Computed values

Q: What does r²SCAN give for a Ga atom (bonded to 5 O; 3.66 Å from the defect) at an O vacancy holding two H (charge +2; as one H on metal and a hydroxyl; the missing O was bonded to 3 Ga; nearest metals Ga at 1.8 Å, Ga at 2.0 Å, Ga at 2.2 Å, Ga at 3.1 Å and Zn at 3.6 Å) in amorphous oxide of Ga and Zn in the atomic ratio 5:1 (remark: such values missed their lab check; a learned potential made the glass)?
A: The ⁷¹Ga C_Q is -18.6 MHz and the asymmetry parameter of the nuclear quadrupole interaction is 0.56.

Task: estimate the r²SCAN result for a Ga atom (bonded to 5 O; 3.44 Å from the defect) at an O vacancy (charge 0; the missing O was bonded to 2 Ga and 1 Zn; nearest metals Ga at 1.4 Å, Ga at 1.5 Å, Zn at 2.1 Å, Zn at 3.1 Å and Ga at 3.1 Å) in amorphous oxide of Ga and Zn in the atomic ratio 2:1 (remark: such values missed their lab check; a learned potential made the glass).
Answer: ⁷¹Ga C_Q 19.6 MHz and asymmetry parameter of the nuclear quadrupole interaction 0.43

Q: What does HSE06 on r²SCAN geometries give for a Ga atom (bonded to 4 O; 3.56 Å from the defect) at interstitial H (charge +1; as a hydroxyl; nearest metals Zn at 2.4 Å, In at 2.7 Å, In at 2.7 Å, In at 2.8 Å and Zn at 2.9 Å) in amorphous In-Ga-Zn oxide (In:Ga:Zn = 2:1:2) (remark: such values missed their lab check; a learned potential made the glass)?
A: The ⁷¹Ga C_Q is 13.0 MHz.

Task: estimate the LAK on r²SCAN geometries result for a Ga atom (with a share of the trapped electrons; neighbours O at 1.89, 1.91 and 1.94 Å; nearest metal Zn at 2.56 Å; 1.51 Å from the defect) at an O vacancy with one H 2.1 Å away (charge -1; as H on metal; the missing O was bonded to 1 Ga and 2 Zn; the metals nearest to the vacant site are Ga at 1.5 Å, Zn at 1.6 Å, Zn at 1.9 Å, Ga at 3.3 Å and Zn at 3.4 Å) in amorphous In-Ga-Zn-O (In:Ga:Zn = 1:1:4) (remark: such values missed their lab check; a learned potential made the glass; it may ionize in a larger cell; metals trap two of the electrons, and in HSE06 such forms are almost never as stable as charge +1).
Answer: ⁷¹Ga C_Q -18.5 MHz and asymmetry parameter of the nuclear quadrupole interaction 0.47

Task: estimate the r²SCAN result for a Ga atom (bonded to 4 O at 1.81 to 1.91 Å) in amorphous In-Ga-Zn-O (In:Ga:Zn = 2:1:1) (defect-free, quenched sample 8) (remark: such values missed their lab check; a learned potential made the glass).
Answer: ⁷¹Ga C_Q -17.5 MHz and asymmetry parameter of the nuclear quadrupole interaction 0.84

Task: estimate the r²SCAN result for a Ga atom (bonded to 4 O; 3.66 Å from the defect) at an O vacancy holding one H (charge +1; as H on metal; the missing O was bonded to 3 Ga; nearest metals Ga at 1.7 Å, Ga at 2.0 Å, Ga at 2.3 Å, Ga at 3.3 Å and In at 3.5 Å) in amorphous oxide of In and Ga in the atomic ratio 1:1 (remark: such values missed their lab check; a learned potential made the glass).
Answer: ⁷¹Ga C_Q 13.0 MHz and asymmetry parameter of the nuclear quadrupole interaction 0.85

Task: estimate the r²SCAN result for a Ga atom (with a share of the trapped electrons; neighbours O at 1.85 and 1.87 Å; H at 1.68 Å; nearest metal In at 2.62 Å; 1.59 Å from the defect) at an O vacancy with one H 2.7 Å away (charge -1; as H on metal; the missing O was bonded to 1 In, 1 Ga and 1 Zn; the metals nearest to the vacant site are In at 1.3 Å, Ga at 1.6 Å, Zn at 2.7 Å, In at 3.1 Å and Ga at 3.4 Å) in a-InGaZnO₄ cooled at a rate of 270 × 10¹² K/s (remark: such values missed their lab check; a learned potential made the glass; metals trap two of the electrons, and in HSE06 such forms are almost never as stable as charge +1).
Answer: ⁷¹Ga C_Q 16.6 MHz and asymmetry parameter of the nuclear quadrupole interaction 0.87

Task: estimate the HSE06 on r²SCAN geometries result for a Ga atom (bonded to 4 O; 3.99 Å from the defect) at an O vacancy (charge +2; the missing O was bonded to 3 In and 1 Zn; nearest metals Zn at 2.1 Å, In at 2.2 Å, In at 2.4 Å, In at 2.6 Å and In at 3.5 Å) in amorphous In-Ga-Zn-O (In:Ga:Zn = 2:1:3) (remark: such values missed their lab check; a learned potential made the glass; includes a lasting rearrangement of the glass).
Answer: ⁷¹Ga C_Q 28.2 MHz

Task: estimate the HSE06 on r²SCAN geometries result for a Ga atom (neighbours O at 1.89, 1.93, 1.93 and 2.14 Å; H at 1.65 Å; nearest metal Ga at 2.89 Å; 1.65 Å from the defect) at an O vacancy holding one H (charge +1; as H on metal; the missing O was bonded to 1 In and 2 Ga; nearest metals Ga at 2.0 Å, In at 2.1 Å, Ga at 3.0 Å, Ga at 3.1 Å and Ga at 3.6 Å) in amorphous oxide of In and Ga in the atomic ratio 1:5 (remark: such values missed their lab check; a learned potential made the glass; the sign means little, as η is near 1).
Answer: ⁷¹Ga C_Q 19.4 MHz and asymmetry parameter of the nuclear quadrupole interaction 0.90

Q: What does r²SCAN give for a Ga atom (bonded to 4 O; to 5 O without the defect; 2.29 Å from the defect) at an O vacancy (charge 0; the missing O was bonded to 3 In and 1 Ga; nearest metals In at 2.0 Å, In at 2.1 Å, In at 2.1 Å, Ga at 2.3 Å and Ga at 4.0 Å) in amorphous oxide of In and Ga in the atomic ratio 2:1 (remark: such values missed their lab check; a learned potential made the glass; it may ionize in a larger cell)?
A: The ⁷¹Ga C_Q is 19.3 MHz and the asymmetry parameter of the nuclear quadrupole interaction is 0.32.

Q: What does r²SCAN give for a Ga atom (with a share of the trapped electrons; neighbours O at 1.88, 1.92, 1.93 and 2.19 Å; nearest metal In at 2.85 Å; 1.76 Å from the defect) at an O vacancy holding one H (charge -1; as H on metal; the missing O was bonded to 1 In, 1 Ga and 1 Zn; nearest metals In at 1.7 Å, Ga at 1.8 Å, Ga at 2.7 Å, Ga at 3.1 Å and In at 3.7 Å) in amorphous In-Ga-Zn-O (In:Ga:Zn = 3:2:1) (remark: such values missed their lab check; a learned potential made the glass; metals trap two of the electrons, and in HSE06 such forms are almost never as stable as charge +1; includes a lasting rearrangement of the glass)?
A: The ⁷¹Ga C_Q is 5.9 MHz and the asymmetry parameter of the nuclear quadrupole interaction is 0.59.

Task: estimate the LAK on r²SCAN geometries result for a Ga atom (bonded to 4 O; 2.76 Å from the defect) at interstitial H (charge -1; as H on metal; nearest metals Ga at 1.6 Å, Ga at 1.8 Å, Ga at 2.8 Å, Ga at 2.9 Å and Ga at 3.0 Å) in amorphous Ga2O3 (remark: such values missed their lab check; a learned potential made the glass; usually not the lowest form at this charge).
Answer: ⁷¹Ga C_Q -23.8 MHz

Q: What does LAK on r²SCAN geometries give for a Ga atom (bonded to 4 O; 3.33 Å from the defect) at an O vacancy holding one H (charge +1; as H on metal; the missing O was bonded to 1 In, 2 Ga and 1 Zn; nearest metals Ga at 1.8 Å, Zn at 2.1 Å, Ga at 2.3 Å, In at 2.4 Å and Ga at 3.5 Å) in amorphous In-Ga-Zn-O (In:Ga:Zn = 1:4:1) (remark: such values missed their lab check; a learned potential made the glass)?
A: The ⁷¹Ga C_Q is 14.3 MHz.

Q: What does r²SCAN give for a Ga atom (bonded to 4 O at 1.81 to 1.91 Å) in amorphous In-Ga-Zn-O (In:Ga:Zn = 1:3:6) (defect-free, quenched sample 5) (remark: such values missed their lab check; a learned potential made the glass; the sign means little, as η is near 1)?
A: The ⁷¹Ga C_Q is 17.7 MHz and the asymmetry parameter of the nuclear quadrupole interaction is 0.99.

Task: estimate the LAK on r²SCAN geometries result for a Ga atom (neighbours O at 1.85, 1.87, 1.87 and 1.90 Å; nearest metal Ga at 3.09 Å; 2.34 Å from the defect) at an O vacancy (charge +2; the missing O was bonded to 1 In and 2 Ga; nearest metals Ga at 2.0 Å, Ga at 2.3 Å, In at 2.5 Å, Ga at 2.9 Å and Ga at 3.1 Å) in amorphous oxide of In and Ga in the atomic ratio 1:2 (remark: such values missed their lab check; a learned potential made the glass).
Answer: ⁷¹Ga C_Q 34.4 MHz and asymmetry parameter of the nuclear quadrupole interaction 0.12

Q: What does r²SCAN give for a Ga atom (bonded to 5 O at 1.85 to 2.33 Å) in amorphous In-Ga-Zn-O (In:Ga:Zn = 1:3:2) (defect-free, quenched sample 8) (remark: such values missed their lab check; a learned potential made the glass)?
A: The ⁷¹Ga C_Q is 10.5 MHz and the asymmetry parameter of the nuclear quadrupole interaction is 0.21.

Task: estimate the r²SCAN result for a Ga atom (with a share of the trapped electrons; neighbours O at 1.93, 1.96 and 2.03 Å; nearest metal Zn at 2.43 Å; 2.77 Å from the defect) at interstitial H (charge -1; as a hydroxyl; nearest metals Zn at 2.4 Å, Zn at 2.6 Å, Zn at 2.7 Å, Zn at 2.7 Å and Zn at 2.7 Å) in amorphous oxide of Ga and Zn in the atomic ratio 1:5 (remark: such values missed their lab check; a learned potential made the glass; metals trap two of the electrons, and in HSE06 such forms are almost never as stable as charge +1; includes a lasting rearrangement of the glass).
Answer: ⁷¹Ga C_Q -28.6 MHz and asymmetry parameter of the nuclear quadrupole interaction 0.66

Q: What does HSE06 on r²SCAN geometries give for a Ga atom (bonded to 4 O at 1.80 to 1.92 Å) (the higher in coupling of 2 such) in amorphous In-Ga-Zn-O (In:Ga:Zn = 2:3:1) (defect-free, quenched sample 3) (remark: such values missed their lab check; a learned potential made the glass)?
A: The ⁷¹Ga C_Q is 23.3 MHz.

Task: estimate the r²SCAN result for a Ga atom (bonded to 4 O; to 5 O without the defect; 3.44 Å from the defect) at an O vacancy holding one H (charge +1; as H on metal; the missing O was bonded to 1 Ga and 2 Zn; nearest metals Zn at 2.0 Å, Ga at 2.1 Å, Zn at 2.3 Å, Ga at 2.9 Å and Ga at 3.2 Å) in amorphous Ga-Zn oxide (Ga:Zn = 1:1) (remark: such values missed their lab check; a learned potential made the glass).
Answer: ⁷¹Ga C_Q 18.5 MHz and asymmetry parameter of the nuclear quadrupole interaction 0.65

Task: estimate the LAK on r²SCAN geometries result for a Ga atom (bonded to 5 O; 3.52 Å from the defect) at an O vacancy holding one H (charge -1; as H on metal; the missing O was bonded to 1 In and 2 Zn; nearest metals Zn at 1.7 Å, Zn at 1.9 Å, In at 2.3 Å, Ga at 3.3 Å and Ga at 3.7 Å) in amorphous In-Ga-Zn-O (In:Ga:Zn = 1:2:1) (remark: such values missed their lab check; a learned potential made the glass; metals trap two of the electrons, and in HSE06 such forms are almost never as stable as charge +1).
Answer: ⁷¹Ga C_Q 11.4 MHz

Q: What does r²SCAN give for a Ga atom (bonded to 5 O; 3.68 Å from the defect) at interstitial H (charge +1; as a hydroxyl; nearest metals Zn at 2.3 Å, Zn at 2.5 Å, Ga at 2.6 Å, Zn at 2.8 Å and Ga at 2.9 Å) in amorphous oxide of Ga and Zn in the atomic ratio 1:2 (remark: such values missed their lab check; a learned potential made the glass; includes a lasting rearrangement of the glass)?
A: The ⁷¹Ga C_Q is -25.6 MHz and the asymmetry parameter of the nuclear quadrupole interaction is 0.80.

Task: estimate the LAK on r²SCAN geometries result for a Ga atom (bonded to 4 O; 3.75 Å from the defect) at an O vacancy (charge +2; the missing O was bonded to 3 In and 1 Zn; nearest metals Zn at 2.1 Å, In at 2.3 Å, In at 2.4 Å, In at 2.6 Å and Ga at 3.8 Å) in amorphous In-Ga-Zn oxide (In:Ga:Zn = 3:1:1) (remark: such values missed their lab check; a learned potential made the glass).
Answer: ⁷¹Ga C_Q 30.9 MHz

Q: What does r²SCAN give for a Ga atom (with a share of the trapped electrons; neighbours O at 1.90, 1.91 and 1.98 Å; nearest metal Ga at 2.70 Å; 3.89 Å from the defect) at interstitial H (charge -1; as a hydroxyl; nearest metals In at 2.6 Å, In at 2.6 Å, In at 2.7 Å, In at 2.7 Å and In at 3.1 Å) in amorphous oxide of In and Ga in the atomic ratio 3:1 (remark: such values missed their lab check; a learned potential made the glass; metals trap two of the electrons, and in HSE06 such forms are almost never as stable as charge +1; includes a lasting rearrangement of the glass)?
A: The ⁷¹Ga C_Q is -20.5 MHz and the asymmetry parameter of the nuclear quadrupole interaction is 0.35.

Q: What does r²SCAN give for a Ga atom (bonded to 4 O; 3.00 Å from the defect) at interstitial H (charge +1; as a hydroxyl; nearest metals Zn at 2.4 Å, In at 2.6 Å, In at 2.7 Å, Zn at 2.9 Å and Zn at 3.0 Å) in amorphous In-Ga-Zn oxide (In:Ga:Zn = 1:1:2) (remark: such values missed their lab check; a learned potential made the glass)?
A: The ⁷¹Ga C_Q is -16.3 MHz and the asymmetry parameter of the nuclear quadrupole interaction is 0.77.